Simulation summary

O-deficient, Ca-doped monoclinic ZrO2 (P21/c), 6.25% of cation sites holding Ca and 3.12% of O sites empty for charge neutrality, polar-phase (001) in-plane lattice, ε_∥ = +2%, this phase in its lowest-energy epitaxial orientation, single quasirandom Zr30Ca2O62 supercell | r2SCAN+rVV10 | mean Bader charge of Ca 1.57 e | mean Bader charge of Zr 2.68 e | mean Bader charge of O -1.34 e
antipolar orthorhombic (Pbca) ZrO2 with Ca on 6.25% of the cation sites and W on 6.25% of the cation sites, stress-free, one quasi-random Zr28Ca2W2O64 cell | r2SCAN+rVV10 | mean Bader charge of Ca 1.59 e | mean Bader charge of Zr 2.69 e | mean Bader charge of W 3.15 e | mean Bader charge of O -1.32 e